LAK on r2SCAN geometries gives a Ga atom (bonded to 4 O; 2.66 Å from the defect) at interstitial H (charge -1; as a hydroxyl; nearest metals Ga at 2.3 Å, Zn at 2.4 Å, Ga at 2.6 Å, Ga at 2.7 Å and Zn at 2.8 Å) in a-GaZnO (Ga:Zn = 1:2) (remark: such values missed their lab check; a learned potential made the glass; it may ionize in a larger cell; metals trap two of the electrons, and in HSE06 such forms are almost never as stable as charge +1) a ⁷¹Ga NMR quadrupolar coupling parameter C_Q of -20.2 MHz.